Calculated properties

H at an interstitial site in amorphous Sn-Zn oxide (Sn:Zn = 1:1 at. ratio), realization no. 1 of the 155-atom cell | HSE06 (relaxed in HSE06) + transition-state theory with r2SCAN prefactors (remark: a learned potential made the glass; the activation energy is too high, to judge by measurements on In-Ga-Zn oxides) | diffusion activation energy of the defect (charge state +1, 100–400 °C): 1.41 eV | log10 of the diffusion pre-exponential factor D_0 in cm²/s, charge state +1, 100 to 400 °C: -0.7
H at an interstitial site in amorphous In-Sn oxide (In:Sn = 9:1 at. ratio), realization no. 4 of the 153-atom cell | DD-PBE0 + transition-state theory with r2SCAN prefactors (remark: a learned potential made the glass; the activation energy is too high, to judge by measurements on In-Ga-Zn oxides) | diffusion activation energy of the defect (charge state +1, 100–400 °C): 0.96 eV | log10 of the diffusion pre-exponential factor D_0 in cm²/s, charge state +1, 100 to 400 °C: -2.8
H at an interstitial site in amorphous In-Ti oxide (In:Ti = 5:1 at. ratio), realization no. 4 of the 155-atom cell | r2SCAN + transition-state theory (remark: a learned potential made the glass; the activation energy is too high, to judge by measurements on In-Ga-Zn oxides) | diffusion activation energy of the defect (charge state +1, 100–400 °C): 0.98 eV | log10 of the diffusion pre-exponential factor D_0 in cm²/s, charge state +1, 100 to 400 °C: -1.9